| crystal | system | functional | remark | core-level Ga 2p binding-energy shift (relative to its element's mean in the defect-free film) [eV] |
|---|---|---|---|---|
| a-InGaZnO₄ at a low density of 4.75 g/cm³ | Ga atom (neighbours O at 1.83, 1.84, 1.85 and 1.87 Å; nearest metal Ga at 3.18 Å), non-defective cell, melt-quench realization 5 | HSE06 ΔSCF on r2SCAN geometries | not checked against measurements; a learned potential made the glass | -0.04 |